Computed values

RhMgCa (Imma) was studied in r²SCAN, where its unscreened plasma energy of free electrons equals 4.27 eV, its least unscreened plasma energy over polarisations equals 3.63 eV, its lowest plasmon equals 7.95 eV, its plasmonic quality −ε1/ε2 at 633 nm equals 0.27, its sunlight absorbed by an opaque piece equals 42 % and its daylight through a 10 nm film equals 33 %.
NiBaGe (Pnma) was studied in r²SCAN, where its unscreened plasma energy of free electrons equals 1.87 eV, its least unscreened plasma energy over polarisations equals 1.34 eV, its lowest plasmon equals 10.64 eV, its sunlight absorbed by an opaque piece equals 52 %, its daylight through a 10 nm film equals 44 % and its width of hyperbolic range equals 0.00 eV.
ZrTi3Au4 (P4mm) was studied in r²SCAN, where its unscreened plasma energy of free electrons equals 3.75 eV, its least unscreened plasma energy over polarisations equals 3.01 eV, its lowest plasmon equals 12.78 eV, its sunlight absorbed by an opaque piece equals 44 %, its daylight through a 10 nm film equals 20 % and its width of hyperbolic range equals 0.00 eV.
Al2Ga9In3 (Immm) was studied in r²SCAN, where its unscreened plasma energy of free electrons equals 6.86 eV, its least unscreened plasma energy over polarisations equals 6.13 eV, its lowest plasmon equals 13.16 eV, its plasmonic quality −ε1/ε2 at 633 nm equals 1.7, its sunlight absorbed by an opaque piece equals 13 % and its daylight through a 10 nm film equals 8 %.
IrZr2Si2 (Immm) was studied in r²SCAN, where its unscreened plasma energy of free electrons equals 3.53 eV, its least unscreened plasma energy over polarisations equals 2.78 eV, its lowest plasmon equals 19.08 eV, its sunlight absorbed by an opaque piece equals 46 %, its daylight through a 10 nm film equals 26 % and its width of hyperbolic range equals 0.00 eV.
GaZn3Cu4 (P4/mmm) was studied in r²SCAN, where its unscreened plasma energy of free electrons equals 9.03 eV, its least unscreened plasma energy over polarisations equals 8.91 eV, its lowest plasmon equals 13.92 eV, its plasmonic quality −ε1/ε2 at 633 nm equals 0.35, its sunlight absorbed by an opaque piece equals 23 % and its daylight through a 10 nm film equals 31 %.
Within r²SCAN, AlIr4MgSc2 (P4/mmm) is found to have a unscreened plasma energy of free electrons of 5.57 eV, a lowest plasmon of 16.90 eV, a plasmonic quality −ε1/ε2 at 633 nm of 0.33, a sunlight absorbed by an opaque piece of 42 %, a daylight through a 10 nm film of 30 % and a width of hyperbolic range of 0.00 eV.
Au2BaSi2 (Fddd) was studied in r²SCAN, where its unscreened plasma energy of free electrons equals 3.18 eV, its least unscreened plasma energy over polarisations equals 2.65 eV, its lowest plasmon equals 12.08 eV, its sunlight absorbed by an opaque piece equals 48 %, its daylight through a 10 nm film equals 29 % and its width of hyperbolic range equals 0.00 eV.
GaNiY2 (P21/m) was studied in r²SCAN, where its unscreened plasma energy of free electrons equals 2.71 eV, its least unscreened plasma energy over polarisations equals 2.12 eV, its lowest plasmon equals 13.65 eV, its plasmonic quality −ε1/ε2 at 633 nm equals 0.23, its sunlight absorbed by an opaque piece equals 42 % and its daylight through a 10 nm film equals 31 %.
Within r²SCAN, PtScCa (P4/nmm) is found to have a unscreened plasma energy of free electrons of 3.07 eV, a least unscreened plasma energy over polarisations of 2.57 eV, a lowest plasmon of 10.97 eV, a plasmonic quality −ε1/ε2 at 633 nm of 0.41, a sunlight absorbed by an opaque piece of 48 % and a daylight through a 10 nm film of 44 %.
Sn6MgSr (Amm2) was studied in r²SCAN, where its unscreened plasma energy of free electrons equals 3.94 eV, its least unscreened plasma energy over polarisations equals 3.61 eV, its lowest plasmon equals 12.62 eV, its plasmonic quality −ε1/ε2 at 633 nm equals 0.39, its sunlight absorbed by an opaque piece equals 30 % and its daylight through a 10 nm film equals 15 %.
BaSc2Pt9 (R-3m) was studied in r²SCAN, where its unscreened plasma energy of free electrons equals 3.49 eV, its least unscreened plasma energy over polarisations equals 2.54 eV, its lowest plasmon equals 21.07 eV, its plasmonic quality −ε1/ε2 at 633 nm equals 0.32, its sunlight absorbed by an opaque piece equals 36 % and its daylight through a 10 nm film equals 18 %.